{"compound": "RhSi", "space_group": "Pnma", "system": "vacancy-assisted indium migration, substitutional on the Si site, paired with a Si vacancy, b < a < c setting, chemical potentials limited by the elemental phases or spontaneous vacancy formation, competing compounds neglected", "method": "PBEsol on r2SCAN geometries", "remark": "the same calculation in r2SCAN missed its lab check; diffusion in real samples may be far faster", "diffusion activation energy at the equilibrium vacancy concentration under Rh-rich conditions [eV]": 2.47, "diffusion activation energy at the equilibrium vacancy concentration under Si-rich conditions [eV]": 4.24}
{"compound": "perovskite-type KTaO3 in which sodium replaces 1 of the potassium atoms in 8 formula units", "system": "stress-free, space group Pm-3m", "method": "r2SCAN+rVV10", "remark": "not checked against measurements", "O contribution to the valence band maximum": 1, "tantalum character of the conduction-band-edge states": 0.94}
{"compound": "the reactant complex of the gas-phase reaction Ru(C2H5)Cp(CO)2 + Si(NH2)(OSiH3)3 → Ru(NHSi(OSiH3)3)Cp(CO)2 + C2H6", "system": "singlet; second reactant: a molecular model of an amino group on oxide; surface modeled: silicon oxynitride", "method": "PW6B95-D3(BJ)//ωB97X-D3(BJ)", "remark": "not checked against measurements", "enthalpy minus the summed enthalpies of the isolated reactants, all at 298 K [kJ/mol]": -31.4}
{"compound": "otherwise H-covered diamond(111)", "system": "reaction PH2* → PH* + H* (decomposition of an adsorbed fragment; the group's H moves to a surface C atom that is two bonds from its site) at two neighbouring top atoms (C-PH2 and bare C), periodic cell with a 0.88 nm² cross section", "method": "transition-state theory on rev-vdW-DF2//r2SCAN+rVV10", "remark": "r2SCAN+rVV10 missed its lab check on barriers", "log₁₀[k(700 °C)/s⁻¹] for the barrier-crossing step": 12.0, "log₁₀[k(900 °C)/s⁻¹] for the barrier-crossing step": 12.1, "log₁₀[k(1100 °C)/s⁻¹] for the barrier-crossing step": 12.2}
{"compound": "non-crystalline Ga-Zn oxide of metal composition Ga:Zn = 1:1", "system": "Ga atom (bonded to 4 O; 3.94 Å from the defect) at an O vacancy (charge 0; the missing O was bonded to 1 Ga and 3 Zn; nearest metals Zn at 1.4 Å, Zn at 1.8 Å, Zn at 2.1 Å, Ga at 2.2 Å and Ga at 3.5 Å)", "method": "DFT-r2SCAN", "remark": "such values missed their lab check; a learned potential made the glass", "C_Q (e²qQ/h) of ⁷¹Ga [MHz]": -14.4, "asymmetry parameter of the nuclear quadrupole interaction": 0.78}
{"compound": "amorphous Al2O3 film on amorphous InGaZn4O7", "system": "added Zn atom (bonded to 4 O at 1.92 to 2.11 Å; 2.1 Å into the amorphous Al2O3 from the interface) at Zn on Al's site (charge -1; 2.1 Å into the amorphous Al2O3 from the interface) in a stack", "method": "r2SCAN ΔSCF on HSE06 geometries", "remark": "atoms' shifts narrowly missed their lab check; one small model of the interface; includes this model's interface dipole", "core-level shift (CLS) of Zn 2p from its mean binding energy inside the pristine (defect-free) amorphous InGaZn4O7 [eV]": -0.27}
{"compound": "O vacancy next to 2 substitutional N on 2 neighboring O sites, near the interface of amorphous HfO2 on amorphous In2O3", "system": "a-In2O3 side of interface 1, d = 0.6 Å", "method": "DFT-HSE06", "remark": "one site in one model; the glass itself may hold the carrier; the defect moves or rebonds away from this site; includes a wider rearrangement of the stack; an unsure charge correction; this method missed its lab check", "+6/+3 CTL referenced to the VBM of amorphous In2O3 [eV]": 1.82}
{"compound": "H2PO4⁻-mediated hydrolysis of the Si–O linkage in the SiO2 model compound Si(OSiH3)3-OH under aqueous conditions", "system": "1 M etchant, 3 more waters treated explicitly, associative channel", "method": "ωB97M-V/SMD//B3LYP-D4", "remark": "this method missed its lab check", "gas-phase ΔE_el part of the activation Gibbs energy at 25 °C [kJ/mol]": -97.3, "continuum solvation contribution to the Gibbs energy of activation at 25 °C [kJ/mol]": 85.2, "ZPE contribution to ΔG‡ at 25 °C [kJ/mol]": 3.7, "ΔH‡_thermal (25 °C, excl. ZPE) [kJ/mol]": -5.2, "contribution of the entropy of activation to ΔG‡ at 25 °C (−TΔS‡) [kJ/mol]": 69.7}
{"compound": "monoclinic ZrO2", "space_group": "P21/c", "system": "calcium-hafnium pair (Ca_Zr–Hf_Zr), in the q = -2 charge state", "method": "DFT-r2SCAN", "O Bader charge averaged over 2 atoms located 3.0 Å from the center of the defect [e]": -1.36, "Zr Bader charge (one atom, 3.1 Å from the defect center) [e]": 2.63, "O Bader charge (one atom, 3.4 Å from the defect center) [e]": -1.28, "O Bader charge (one atom, 3.9 Å from the defect center) [e]": -1.31, "O Bader charge (one atom, 4.0 Å from the defect center) [e]": -1.36, "partial charge q from Bader analysis of one O atom 4.1 Å away from the defect center, the lower in signed value of 2 types there [e]": -1.36}
{"compound": "gaseous VEt3(OH)", "system": "name: triethyl(hydroxo)vanadium", "method": "G0W0@ωB97X-D3(BJ)//ωB97X-D3(BJ)", "remark": "not checked against measurements", "ionisation energy of occupied level 13, counted from the highest, degenerate levels grouped [eV]": 14.3, "ionisation energy of occupied level 14, counted from the highest, degenerate levels grouped [eV]": 14.7, "ionisation energy of occupied level 15, counted from the highest, degenerate levels grouped [eV]": 15.3, "ionisation energy of occupied level 16, counted from the highest, degenerate levels grouped [eV]": 16.3, "ionisation energy of occupied level 17, counted from the highest, degenerate levels grouped [eV]": 19.8, "ionisation energy of occupied level 18, counted from the highest, degenerate levels grouped [eV]": 23.6}
{"compound": "rhombohedral Bi2Se3", "space_group": "R-3m", "system": "interstitial P, with the pure elements as reservoirs", "method": "DFT-HSE06", "remark": "a lower state may be missing; an unsure finite-size correction; not checked against measurements", "defect formation energy at the valence band maximum (q = +5) [eV]": -0.54}
{"compound": "amorphous In-Ga-Zn oxide (In:Ga:Zn = 2:1:1)", "system": "O atom (neighbours Ga at 1.83 Å (which has 4 O), In at 2.10 Å (6 O), In at 2.21 Å (6 O)), defect-free, quenched sample 5, 1 eV broadening, energy scale calibrated to ZnO's measured peak", "method": "LAK with a full core hole on r2SCAN geometries", "remark": "not checked against measurements; a learned potential made the glass", "oxygen K-edge photoabsorption cross section at peak 1 of 3 [Mb]": 1.19, "O K-edge absorption cross section at the 2nd of 3 peaks [Mb]": 0.63, "σ_abs at the 3rd of 3 O K-edge peaks [Mb]": 0.51}
{"compound": "a-In–Ga–Zn–O with cation ratio In:Ga:Zn = 1:1:4", "system": "O atom (bonded to 1 In, 1 Ga and 1 Zn; 3.00 Å from the defect) at an O vacancy (charge +2; the missing O was bonded to 1 Ga and 3 Zn; nearest metals Ga at 1.8 Å, Zn at 2.0 Å, Zn at 2.3 Å, Zn at 2.5 Å and Ga at 2.9 Å)", "method": "DFT-r2SCAN", "remark": "such values missed their lab check; a learned potential made the glass", "oxygen-17 quadrupolar coupling C_Q [MHz]": 3.73, "asymmetry parameter of the nuclear quadrupole interaction": 0.78}
{"compound": "gaseous WCp(CO)", "system": "name: carbonyl(cyclopentadienyl)tungsten", "method": "G0W0@ωB97X-D3(BJ)//ωB97X-D3(BJ)", "remark": "not checked against measurements; a ground state's spin is unsure", "ionisation energy of occupied level 13, counted from the highest, degenerate levels grouped [eV]": 18.0, "ionisation energy of occupied level 14, counted from the highest, degenerate levels grouped [eV]": 18.1, "ionisation energy of occupied level 15, counted from the highest, degenerate levels grouped [eV]": 18.3, "ionisation energy of occupied level 16, counted from the highest, degenerate levels grouped [eV]": 18.6, "ionisation energy of occupied level 17, counted from the highest, degenerate levels grouped [eV]": 23.2, "ionisation energy of occupied level 18, counted from the highest, degenerate levels grouped [eV]": 27.6}
{"compound": "gaseous BCl(NH3)", "system": "name: amminechloroboron", "method": "binary-encounter-Bethe (BEB) theory on G0W0 levels//ωB97X-D3(BJ)", "remark": "not checked against measurements", "Maxwellian electron-impact ionization rate coefficient at T_e = 2 eV [m³/s]": 9.3e-16, "Maxwellian electron-impact ionization rate coefficient at T_e = 3 eV [m³/s]": 4.6e-15, "Maxwellian electron-impact ionization rate coefficient at T_e = 5 eV [m³/s]": 2.1e-14, "Maxwellian electron-impact ionization rate coefficient at T_e = 10 eV [m³/s]": 8.2e-14}
{"compound": "the gas-phase protolysis W((CH3)3CN)2(N(CH3)2)2 + N2H4 → W((CH3)3CN)2(N(CH3)2)(NH2NH) + HN(CH3)2", "method": "ωB97M-V//ωB97X-D3(BJ)", "Eckart tunneling correction factor for the highest transition state at 100 °C": 3.2, "Eckart tunneling correction factor for the highest transition state at 200 °C": 2.1, "Eckart tunneling correction factor for the highest transition state at 300 °C": 1.6, "Eckart tunneling correction factor for the highest transition state at 400 °C": 1.4}
{"compound": "the reaction CH3CC* → CH2CC* + H* on Al-terminated D023-ZrAl3(110)", "method": "r2SCAN+rVV10//rev-vdW-DF2", "remark": "not checked against measurements", "reaction energy with each species adsorbed separately [eV]": 0.08}
{"compound": "clean AlN(10-10) surface", "system": "surface Al atom (bonded to 3 N, and to O of the adsorbate; level with the adsorbate-free surface's top heavy atom) beside reacted AlMe2(OiPr) (split into C4H10AlO (on Al and N) and CH3 (on Al)), adsorbate coverage of 0.59 per nm²", "method": "HSE06 ΔSCF on r2SCAN+rVV10 geometries", "remark": "its lab check passed, but had no case like this; its calibration, in a metal, may not carry over; other products may be lower", "Al 2p3/2 core-level binding energy (CLBE, from the surface's pre-adsorption vacuum level, aligned to one measured peak) [eV]": 77.86}
{"compound": "rhombohedral BaTiO3", "space_group": "R3m", "system": "gold-on-barium substitution (Au_Ba)", "method": "DFT-r2SCAN", "remark": "the spin is unsure", "N_unpaired (q = +3)": 0.0, "N_unpaired (q = +2)": 1, "N_unpaired (q = +1)": 0.0, "N_unpaired (q = -1)": 0.0, "Au site-projected magnetic moment inside the PAW augmentation sphere, defect charge +2 [μ_B]": 0.31}
{"compound": "InAs(110) clean surface", "system": "reaction H2S → SH* + H* (dissociative adsorption), 1.57 nm² slab cell", "method": "transition-state theory on RPBE//r2SCAN+rVV10", "remark": "r2SCAN+rVV10 missed its lab check on barriers", "log10(k/s⁻¹) from the adsorbed state at 300 °C": 5.2, "log10(k/s⁻¹) from the adsorbed state at 400 °C": 6.3}
{"compound": "an interstitial N2 molecule in amorphous In-Ga-Zn oxide (In:Ga:Zn = 1:3:2)", "system": "mean over sites beside voids", "method": "HSE06 (relaxed in HSE06) + transition-state theory with r2SCAN prefactors", "remark": "a learned potential made the glass; not checked against measurements; a lower hop is often missed; one hop doesn't show how mobile it is", "log10 of the lowest-energy-barrier N2 hop rate per second at 100 °C (charge 0)": -13.8, "log10 of the lowest-energy-barrier N2 hop rate per second at 250 °C (charge 0)": -6.2, "log10 of the lowest-energy-barrier N2 hop rate per second at 400 °C (charge 0)": -2.0}
{"compound": "non-crystalline In-Ga oxide of metal composition In:Ga = 2:1", "system": "Ga atom (bonded to 5 O at 1.87 to 2.02 Å), undefected host, quenched structure no. 8", "method": "HSE06 on r2SCAN geometries", "remark": "such values missed their lab check; a learned potential made the glass", "C_Q (e²qQ/h) of ⁷¹Ga [MHz]": -11.0}
{"compound": "OH-terminated α-cristobalite SiO2(101) with 4.9 OH nm⁻² as single silanols", "system": "reaction O-SnBr3* + H2O → O-SnBr2(OH)* + HBr (co-reactant's ligand exchange; following O-H* + SnBr4 → O-SnBr3* + HBr; the grafted Sn is bonded to one O of the surface), periodic cell with a 1.63 nm² cross section", "method": "transition-state theory on RPBE//r2SCAN+rVV10", "remark": "r2SCAN+rVV10 missed its lab check on barriers", "lg(r/s⁻¹) per vacant site for reaction from the gas phase at 100 °C and 1 Torr": -8.2, "lg(r/s⁻¹) per vacant site for reaction from the gas phase at 200 °C and 1 Torr": -6.4, "lg(r/s⁻¹) per vacant site for reaction from the gas phase at 300 °C and 1 Torr": -5.2, "lg(r/s⁻¹) per vacant site for reaction from the gas phase at 400 °C and 1 Torr": -4.4, "log10(k/s⁻¹) from the adsorbed state at 100 °C": 0.0, "log10(k/s⁻¹) from the adsorbed state at 200 °C": 2.5}
{"compound": "SiBr4 + SiCl4 → SiBr3Cl + SiBrCl3 ligand-exchange transition state in the gas phase", "system": "reaction path with 2S+1 = 1", "method": "ωB97X-D3(BJ)", "unsigned imaginary frequency ν_i [cm⁻¹]": 88, "overall charge on the first reactant's atoms by Hirshfeld (stockholder) partitioning [e]": 0.10}
{"compound": "ScAl7N8", "space_group": "Cm", "system": "palladium interstitial defect (Pd_i), chemically ordered alloy", "method": "DFT-r2SCAN", "shortest Pd–N bond length, q = +4 [Å]": 1.99, "shortest Pd–N bond length, q = +3 [Å]": 2.07, "shortest Pd–N bond length, q = +2 [Å]": 2.12, "shortest Pd–N bond length, q = +1 [Å]": 2.00, "shortest Pd–N bond length, q = 0 [Å]": 1.99, "shortest Pd–N bond length, q = -1 [Å]": 2.07}
{"compound": "β-Si3N4(0001) surface terminated with 6.0 OH and 6.0 NH per nm²", "system": "band of the Si-O stretch of OH bonded to Si (3 modes per cell) at the reacting site after the step O-H* + Hf(NMe2)4 → O-Hf(NMe2)3* + HNMe2, lateral cell size 1.5 nm²", "method": "r2SCAN+rVV10", "remark": "such values missed their lab check in r2SCAN+rVV10; the product may have lower forms", "harmonic vibrational frequency of the band's lowest mode [cm⁻¹]": 905, "harmonic vibrational frequency of the band's highest mode [cm⁻¹]": 918, "harmonic frequency (E ⊥ surface) [cm⁻¹]": 917, "IR frequency in the harmonic approximation, with the E-field along the surface [cm⁻¹]": 910}
{"compound": "ZnTe", "system": "titanium-on-zinc substitution (Ti_Zn), minimum-energy configuration at every charge state", "method": "DFT-r2SCAN", "remark": "not checked against measurements", "elastic dipole P at charge 0, with P_ij = P δ_ij (positive for expansion of the host) [eV]": 3.3}
{"compound": "bare, unpassivated (001) surface of the monoclinic polymorph of HfO2", "system": "N atom (in C10H30N5Ta; bonded to 2 C and Ta, and to Hf of the surface; N-C 1.47 Å, N-Ta 2.32 Å, N-surface Hf 2.16 Å) of reacted Ta(NMe2)5 (split into C8H24N4Ta (on Hf and O) and C2H6N (on Hf)), adsorbate coverage of 0.95 per nm²", "method": "HSE06 ΔSCF on r2SCAN+rVV10 geometries", "remark": "its lab check passed, but had no case like this; the surface is metastable, as it has a lower form; includes a rearrangement of the slab; other products may be lower", "N 1s core-level binding energy (CLBE, from the surface's pre-adsorption vacuum level, aligned to one measured peak) [eV]": 403.65}
{"compound": "Hf(NEtMe)4 adsorbed on Ge(100)-(2×1), with one Cl on each dimer atom", "system": "molecular adsorbate, areal density 0.39 nm⁻²", "method": "rev-vdW-DF2//r2SCAN+rVV10", "remark": "not checked against measurements; the gap nearly closes, so it's sensitive to the cell and method; at best metastable, as a reacted form is lower in r2SCAN+rVV10", "adsorption energy E_ads (negative = exothermic) [eV]": -0.70}
{"compound": "near-interfacial Li_i defect in an a-Al2O3/a-InGa3Zn2O8 stack", "system": "0.6 Å into the amorphous Al2O3 from interface 2, bonded to 1 Al + 5 O at charge +1", "method": "DFT-r2SCAN", "remark": "one site in one model; shallow levels aren't counted", "charge state stable throughout the band gap of amorphous InGa3Zn2O8 [e]": 1}
{"compound": "Y2O3", "space_group": "Ia-3", "system": "bixbyite (Ia-3), shear system (011)[100] with the other five stress components relaxed", "method": "DFT-r2SCAN", "Cauchy shear stress at 1.4% shear strain [GPa]": 1.05, "Cauchy shear stress at 3.5% shear strain [GPa]": 2.60, "Cauchy shear stress at 7% shear strain [GPa]": 5.16, "Cauchy shear stress at 10.5% shear strain [GPa]": 7.63, "Cauchy shear stress at 14% shear strain [GPa]": 9.94, "Cauchy shear stress at 17.5% shear strain [GPa]": 12.0}
{"compound": "α-Al2O3 with a hydroxylated (0001) facet carrying terminal OH at 5.1 nm⁻² and bridged OH at 5.1 nm⁻²", "system": "Si atom (in SiH3; bonded to 3 H, and to O of the surface) of the adsorbed product of the step O-H* + SiH3(NiPr2) → O-SiH3* + HNiPr2, adsorbate coverage of 0.73 per nm²", "method": "PBEsol ΔSCF on r2SCAN+rVV10 geometries", "remark": "its lab check passed, but had no case like this; the product may have lower forms", "Si 2p3/2 core-level binding energy (CLBE, from the surface's pre-adsorption vacuum level, aligned to one measured peak) [eV]": 106.44}